* Pd5In6 (Immm): r2SCAN (remark: metallic, and in good metals electrons carry most of the heat) Pugh ratio (K/G) 3.11, longitudinal sound velocity 4.08 km/s, shear-wave speed cs 1.94 km/s, average elastic wave velocity vm 2.18 km/s, Debye temperature 245 K, minimum phonon thermal conductivity 0.63 W/mK
* RhPd₂Pt₅ (Fmmm): r2SCAN (remark: metallic, and in good metals electrons carry most of the heat) Pugh ratio (K/G) 2.90, longitudinal sound velocity 4.44 km/s, shear-wave speed cs 2.16 km/s, average elastic wave velocity vm 2.42 km/s, Debye temperature 292 K, minimum phonon thermal conductivity 0.80 W/mK
* Ti2Pd2Ag2InAl (P-4m2): r2SCAN (remark: metallic, and in good metals electrons carry most of the heat) Pugh ratio (K/G) 3.60, longitudinal sound velocity 4.69 km/s, shear-wave speed cs 2.11 km/s, average elastic wave velocity vm 2.38 km/s, Debye temperature 279 K, minimum phonon thermal conductivity 0.77 W/mK
* VMn₆Al₅ (Immm): r2SCAN (remark: metallic, and in good metals electrons carry most of the heat) Pugh ratio (K/G) 1.65, longitudinal sound velocity 5.69 km/s, shear-wave speed cs 3.29 km/s, average elastic wave velocity vm 3.65 km/s, Debye temperature 452 K, minimum phonon thermal conductivity 1.2 W/mK
* SrMo₂O₅(SeO₃)₂ (P1̄): r²SCAN+rVV10 Pugh ratio (K/G) 1.59, longitudinal sound velocity 4.19 km/s, shear-wave speed cs 2.45 km/s, average elastic wave velocity vm 2.72 km/s, Debye temperature 332 K, minimum phonon thermal conductivity 0.85 W/mK
* RbNd₂CuS₄ (Cmcm): r2SCAN Pugh ratio (K/G) 1.76, longitudinal sound velocity 4.48 km/s, shear-wave speed cs 2.55 km/s, average elastic wave velocity vm 2.83 km/s, Debye temperature 287 K, minimum phonon thermal conductivity 0.62 W/mK
* Pd₄Pt₃Ga (C2/m): r2SCAN (remark: metallic, and in good metals electrons carry most of the heat) Pugh ratio (K/G) 4.59, longitudinal sound velocity 4.27 km/s, shear-wave speed cs 1.76 km/s, average elastic wave velocity vm 1.99 km/s, Debye temperature 240 K, minimum phonon thermal conductivity 0.71 W/mK
* BaAl(PO4)2 (P-3m1): r2SCAN (remark: metallic, and in good metals electrons carry most of the heat) Pugh ratio (K/G) 1.84, longitudinal sound velocity 6.31 km/s, shear-wave speed cs 3.54 km/s, average elastic wave velocity vm 3.94 km/s, Debye temperature 493 K, minimum phonon thermal conductivity 1.3 W/mK
* Sr₂RhPt (Amm2): r2SCAN (remark: metallic, and in good metals electrons carry most of the heat) Pugh ratio (K/G) 2.41, longitudinal sound velocity 3.28 km/s, shear-wave speed cs 1.70 km/s, average elastic wave velocity vm 1.90 km/s, Debye temperature 187 K, minimum phonon thermal conductivity 0.41 W/mK
* Pt₅S₄ (P2₁/c): r2SCAN (remark: metallic, and in good metals electrons carry most of the heat) Pugh ratio (K/G) 2.44, longitudinal sound velocity 4.58 km/s, shear-wave speed cs 2.36 km/s, average elastic wave velocity vm 2.64 km/s, Debye temperature 307 K, minimum phonon thermal conductivity 0.79 W/mK
* Sc₄SnSbN (Cmcm): r2SCAN (remark: metallic, and in good metals electrons carry most of the heat) Pugh ratio (K/G) 1.86, longitudinal sound velocity 5.56 km/s, shear-wave speed cs 3.11 km/s, average elastic wave velocity vm 3.46 km/s, Debye temperature 378 K, minimum phonon thermal conductivity 0.88 W/mK
* BaRhAgGe (P4/nmm): r2SCAN (remark: metallic, and in good metals electrons carry most of the heat) Pugh ratio (K/G) 2.70, longitudinal sound velocity 3.38 km/s, shear-wave speed cs 1.69 km/s, average elastic wave velocity vm 1.89 km/s, Debye temperature 193 K, minimum phonon thermal conductivity 0.44 W/mK
* EuNi₅P₃ (Cmcm): r2SCAN (remark: metallic, and in good metals electrons carry most of the heat) Pugh ratio (K/G) 2.11, longitudinal sound velocity 5.95 km/s, shear-wave speed cs 3.20 km/s, average elastic wave velocity vm 3.58 km/s, Debye temperature 451 K, minimum phonon thermal conductivity 1.2 W/mK
* ZrCo3Si2 (P6/mmm): r2SCAN (remark: metallic, and in good metals electrons carry most of the heat) Pugh ratio (K/G) 1.52, longitudinal sound velocity 7.60 km/s, shear-wave speed cs 4.50 km/s, average elastic wave velocity vm 4.98 km/s, Debye temperature 638 K, minimum phonon thermal conductivity 1.7 W/mK
* SrMg₆Zn₃ (P2₁/m): r2SCAN (remark: metallic, and in good metals electrons carry most of the heat) Pugh ratio (K/G) 1.78, longitudinal sound velocity 4.74 km/s, shear-wave speed cs 2.69 km/s, average elastic wave velocity vm 2.99 km/s, Debye temperature 317 K, minimum phonon thermal conductivity 0.71 W/mK
* C7H9NO (Pc): r²SCAN+rVV10 Pugh ratio (K/G) 1.67, longitudinal sound velocity 4.14 km/s, shear-wave speed cs 2.39 km/s, average elastic wave velocity vm 2.66 km/s, Debye temperature 389 K, minimum phonon thermal conductivity 1.2 W/mK